1. In–O bond cleavage by HF in the indium silicate cluster model In(OH)2(H2O)-OSi(OH)3 in aqueous solution, 1 M etchant, 3 more waters treated explicitly, bond from the metal to the incoming group forms first: ωB97M-V/C-PCM//B3LYP-D4 (remark: this method missed its lab check; includes the metal's uptake of water; the metal may hold too few waters; forms with a further bridge, which can be much lower, were left out) ΔGRC relative to isolated reactants (T = 25 °C) -62.6 kJ mol⁻¹, Gibbs free energy of the first transition state (In-F bond formation) relative to the separated reactants at 25 °C -37.6 kJ mol⁻¹
2. Si-Ge bond breaking by H2O in the water-solvated SiH2(GeH3)-GeH3 cluster model of SiGe, no extra explicit H2O, [etchant] = 1 M, direct route, no adduct: PBE0-D3(BJ)/SMD//B3LYP-D4 (remark: this method missed its lab check) ΔGRC relative to isolated reactants (T = 25 °C) 9.7 kJ mol⁻¹, transition-state free energy relative to infinitely separated reactants at 25 °C (Si–O bond forms as Si–Ge bond breaks, with H transfer) 163.7 kJ mol⁻¹, ΔG of the product complex vs. separated reactants (25 °C) -20.8 kJ mol⁻¹
3. the aqueous cleavage of the Si-N bond of Si(CH2SiH3)(OH)2-NHSiH3 (a cluster model of SiCN) by HF with HCl, 3 further explicit waters, etchant at 1 mol/L, its parts already together, associative path: ωB97M-V/C-PCM//B3LYP-D4 (remark: this method missed its lab check) ΔGRC relative to isolated reactants (T = 25 °C) -6.1 kJ mol⁻¹, Gibbs free energy of the first transition state (Si-F bond formation) relative to the separated reactants at 25 °C 16.8 kJ mol⁻¹, free energy ΔG of the reaction intermediate referenced to infinitely separated reactants (adduct, 25 °C) -16.1 kJ mol⁻¹, free energy of the second transition state (Si–N bond breaking) relative to the isolated reactants at 25 °C -14.6 kJ mol⁻¹, ΔG of the product complex vs. separated reactants (25 °C) -85.3 kJ mol⁻¹